Compound, Space group, Case, Method, Remark, Result
clean RuAl(110), -, "C atom (in C4H11NSi; bonded to 3 H and C; C-C 1.52 Å) of reacted SiH3(NEt2) (split into C4H11NSi (on Al and Ru) and 2 × H (on Ru)), coverage 1.00 per nm²", r2SCAN ΔSCF on r2SCAN+rVV10 geometries, not checked against measurements; other products may be lower, "initial-state part of the C 1s shift (relative to C bonded to 3 H and C in gaseous SiH3(NEt2), after adding the adsorbate-free surface's work function) 1.04 eV"
clean (100) surface of germanium with p(2×2) ordering of buckled dimers, -, "C atom (bonded to 2 O and C) of intact adsorbed acetic acid, coverage 0.78 per nm²", r2SCAN ΔSCF on r2SCAN+rVV10 geometries, not checked against measurements, initial-state contribution to the C 1s core-level shift relative to C bonded to 2 O and C in gas-phase AcOH 1.98 eV
pristine Co(0001), -, "C atom (in C10H9Ru; bonded to H, 2 C and Ru; one of 9 alike) of reacted RuCp2 (split into C10H9Ru (on Co) and H (on Co)), coverage 1.19 per nm²", r2SCAN ΔSCF on r2SCAN+rVV10 geometries, not checked against measurements; other products may be lower, "initial-state part of the C 1s shift (relative to C bonded to H, 2 C and Ru in gaseous RuCp2, after adding the adsorbate-free surface's work function) 1.65 eV"
α-cristobalite SiO2(101) with 4.9 single silanols per nm², -, "C atom (in C4H11N2, which has no bond to the surface; bonded to 2 N and C) of reacted N,N'-dimethylacetamidine (turned into C4H11N2 (with H from the slab, with no bond to the surface)), coverage 0.61 per nm²", r2SCAN ΔSCF on r2SCAN+rVV10 geometries, not checked against measurements; other products may be lower, initial-state part of the C 1s shift (relative to C bonded to 2 N and C in gaseous HMe-amd) 2.52 eV
clean NiAl(110), -, "C atom (bonded to 3 H and C; one of 4 alike) of intact adsorbed SiH3(NiPr2), coverage 1.08 per nm²", r2SCAN ΔSCF on r2SCAN+rVV10 geometries, "not checked against measurements; partly dissociated, with a bond stretched by over 18%", "C 1s BE shift due to initial-state effects (reference: C attached to 3 H and one other C in an isolated SiH₃(NiPr₂) molecule, after addition of the work function of the surface without adsorbate) 0.82 eV"
beta-silicon nitride, -, "C-O pair (C_Si–O_N), charge +1, on the N site with 3 Si at 1.73 Å, atom: C with 3 N at 1.38 to 1.40 Å, part of the defect", r2SCAN ΔSCF, such values missed their lab check, initial-state contribution to the C 1s core-level shift relative to substitutional C on the Si site in charge state 0 0.15 eV
amorphous InGaZnO4 with 6.9 OH per nm², -, "C atom (bonded to 2 O and C) of intact adsorbed acetic acid, coverage 0.86 per nm²", r2SCAN ΔSCF on r2SCAN+rVV10 geometries, "not checked against measurements; one small patch, and a learned potential made the glass; the surface is metastable, as it has a lower form", initial-state contribution to the C 1s core-level shift relative to C bonded to 2 O and C in gas-phase AcOH 0.78 eV
clean TiN(100), -, "C atom (in C9H17HfN2; bonded to 3 H and N; one of 4 alike) of the adsorbed product of the step HfCp(NMe2)3 → Hf(C5H5)(NMe2)2* + NMe2*, coverage 0.86 per nm²", r2SCAN ΔSCF on r2SCAN+rVV10 geometries, not checked against measurements; the program warned about the relaxation's electronic state; the product may have lower forms, "initial-state part of the C 1s shift (relative to C bonded to 3 H and N in gaseous HfCp(NMe2)3, after adding the adsorbate-free surface's work function) 0.48 eV"
Mo(110)-(2×1) with 0.5 ML of O in threefold hollow sites, -, "C atom (bonded to 3 H and C) of intact adsorbed EtOH, coverage 0.89 per nm²", r2SCAN ΔSCF on r2SCAN+rVV10 geometries, not checked against measurements, "initial-state part of the C 1s shift (relative to C bonded to 3 H and C in gaseous EtOH, after adding the adsorbate-free surface's work function) 1.67 eV"
clean (100) surface of silicon with p(2×2) ordering of buckled dimers, -, "C atom (bonded to H and 2 C; one of 2 alike) of intact adsorbed benzotriazole, coverage 0.85 per nm²", r2SCAN ΔSCF on r2SCAN+rVV10 geometries, not checked against measurements, "initial-state part of the C 1s shift (relative to C bonded to H and 2 C in gaseous benzotriazole, 1.38 and 1.39 Å from its heavy neighbours) 1.22 eV"
baddeleyite (zirconia), -, "C-vacancy pair (C_O–V_O), charge 0, on the O site with 3 Zr at 2.05 to 2.16 Å and the O site with 4 Zr at 2.15 to 2.27 Å, atom: C with 4 Zr at 2.09 to 2.26 Å and 1 O at 2.71 Å, part of the defect", r2SCAN ΔSCF, such values missed their lab check, "C 1s BE shift due to initial-state effects, relative to the C_i defect at q = +4 -9.54 eV"
"H-covered Ru(0001) (θ = 1 ML, fcc sites)", -, "C atom (in C7H20NSi, which has no bond to the surface; bonded to 2 H, C and N; one of 2 alike) of reacted SiMe3(NEt2) (turned into C7H20NSi (with H from the slab, with no bond to the surface)), coverage 0.99 per nm²", r2SCAN ΔSCF on r2SCAN+rVV10 geometries, not checked against measurements; other products may be lower, "initial-state part of the C 1s shift (relative to C bonded to 2 H, N and C in gaseous SiMe3(NEt2), after adding the adsorbate-free surface's work function) 2.71 eV"
pristine Cu(111), -, "C atom (bonded to 3 H and C; one of 3 alike) of intact adsorbed tBuCOOH, coverage 1.14 per nm²", r2SCAN ΔSCF on r2SCAN+rVV10 geometries, not checked against measurements, "initial-state part of the C 1s shift (relative to C bonded to 3 H and C in gaseous tBuCOOH, after adding the adsorbate-free surface's work function) 0.90 eV"
bare W(110), -, "C atom (bonded to 3 H and C) of intact adsorbed BuOH, coverage 0.88 per nm²", r2SCAN ΔSCF on r2SCAN+rVV10 geometries, not checked against measurements, "initial-state part of the C 1s shift (relative to C bonded to 3 H and C in gaseous BuOH, after adding the adsorbate-free surface's work function) 1.22 eV"
SiO2 on the polar faces of 4H-SiC, -, C atom (bonded to 1 H at 1.08 Å and 3 Si at 1.86 to 1.87 Å; bonded to the added H; 0.8 Å into the 4H-SiC from the interface at the C face (000-1) of 4H-SiC) at interstitial H (charge 0; spin moment 1 μB; 0.3 Å into the amorphous SiO2 from the interface at the C face (000-1) of 4H-SiC) in a stack, PBEsol ΔSCF on HSE06 geometries, atoms' shifts narrowly missed their lab check; one small model of the interface, C 1s initial-state shift with respect to the average binding energy in the interior of the 4H-SiC without the defect -0.39 eV; C 1s final-state shift with respect to the mean line in the interior of pristine 4H-SiC 0.39 eV
"CoSi₂(111) (bare, Si-Co-Si termination)", -, "C atom (bonded to 3 H and Pt; 5.5 Å above the adsorbate-free surface's top heavy atom; one of 2 alike) of intact adsorbed Pt(MeCp)Me3, coverage 0.91 per nm²", r2SCAN ΔSCF on r2SCAN+rVV10 geometries, not checked against measurements, "initial-state part of the C 1s shift (relative to C bonded to 3 H and Pt in gaseous Pt(MeCp)Me3, after adding the adsorbate-free surface's work function) 1.81 eV"
alpha-alumina, R-3c, "C-C pair (C_O–C_O), charge -2, atom: C with 4 Al at 1.89 to 2.05 Å and 1 C at 1.90 Å, part of the defect", r2SCAN ΔSCF, such values missed their lab check, initial-state contribution to the C 1s core-level shift relative to substitutional C on the Al site in charge state +1 -11.01 eV
bare hexagonal La2O3(0001), -, "C atom (in C2H6N; bonded to 3 H and N, and to La of the surface) of the adsorbed product of the step SiMe3(NMe2) → SiMe3* + NMe2*, coverage 0.83 per nm²", r2SCAN ΔSCF on r2SCAN+rVV10 geometries, not checked against measurements; the product may have lower forms, initial-state contribution to the C 1s core-level shift relative to C bonded to 3 H and N in gas-phase SiMe3(NMe2) 0.62 eV
pristine Rh(111), -, "C atom (bonded to 3 H and Si; one of 3 alike) of intact adsorbed SiMe3Cl, coverage 1.01 per nm²", r2SCAN ΔSCF on r2SCAN+rVV10 geometries, "not checked against measurements; at best metastable, as a reacted form is lower", "initial-state part of the C 1s shift (relative to C bonded to 3 H and Si in gaseous SiMe3Cl, after adding the adsorbate-free surface's work function) 1.11 eV"
4H-silicon carbide, -, "H-N pair (Hᵢ–Nᵢ), 4H polytype, charge 0, on the C site with 4 Si at 1.88 to 1.90 Å, atom: C with 1 H at 1.09 Å, 1 N at 1.41 Å and 2 Si at 1.81 Å, 1.1 Å from the defect", r2SCAN ΔSCF, such values missed their lab check, "initial-state term of ΔEB(C 1s) (defective minus perfect crystal, same site) 0.36 eV; final-state relaxation contribution to the C 1s BE shift from the perfect-lattice value at the same site 0.37 eV"
"Ir(111), with a quarter layer of O in fcc hollows (2×2)", -, "C atom (in C14H17Ru; bonded to H, 2 C and Ru; one of 8 alike) of the adsorbed product of the step Ru(EtCp)2 → C14H17Ru* + H* (Ru(EtCp)2 dissociates at a C-H bond of an ethyl's CH3), coverage 0.98 per nm²", r2SCAN ΔSCF on r2SCAN+rVV10 geometries, not checked against measurements; the product may have lower forms, "initial-state part of the C 1s shift (relative to C bonded to H, 2 C and Ru in gaseous Ru(EtCp)2, 1.43, 1.43 and 2.18 Å from its heavy neighbours, after adding the adsorbate-free surface's work function) 1.29 eV"
"bare, distorted (100) surface of cubic TaN", -, "C atom (bonded to 3 H and N; one of 4 alike) of intact adsorbed SiMe2(NMe2)2, coverage 0.65 per nm²", r2SCAN ΔSCF on r2SCAN+rVV10 geometries, "not checked against measurements; the thin slab distorts; the surface is metastable, as it has a lower form; partly dissociated, with a bond stretched by over 18%; the slab is probably too thin, so it may be 0.4 eV off", "initial-state part of the C 1s shift (relative to C bonded to 3 H and N in gaseous SiMe2(NMe2)2, after adding the adsorbate-free surface's work function) 0.69 eV"
"bare NiSi (010) substrate (Pnma axes, b < a, c)", -, "C atom (bonded to H, 2 C and Ni; one of 8 alike) of intact adsorbed NiCp2, coverage 0.89 per nm²", r2SCAN ΔSCF on r2SCAN+rVV10 geometries, "not checked against measurements; the thin slab distorts; the surface is metastable, as it has a lower form; partly dissociated, with a bond stretched by over 18%", "initial-state component of the C 1s XPS chemical shift with respect to C coordinated by 4 H in gaseous CH₄, after addition of the adsorbate-free substrate's work function 1.62 eV"